{"compound": "Ti4CN3", "space_group": "Pm-3m", "system": "at 7.5 GPa", "method": "GFN1-xTB (tight binding)", "remark": "without LO-TO splitting", "highest-frequency Γ mode without LO–TO splitting [cm^-1]": 566}
{"compound": "PdS", "space_group": "P63/mmc", "method": "DFT-LDA", "N(E) within ~0.2 eV of EF [states/eV per atom]": 0.506, "avg. Fermi velocity vF [10⁵ m/s]": 3.713}